Simulation summary

With HSE06@PBE, we obtain for orthorhombic disilicon dinitride oxide [Cmc2_1, No. 36] ((001) in-plane biaxial strain of +1.2%) a calculated direct band gap of 6.337 eV.

Calculations on trigonal Hf1 S1 Se1 [P3m1, No. 156] with PBE+D3(BJ) yield a calculated direct band gap of 1.574 eV.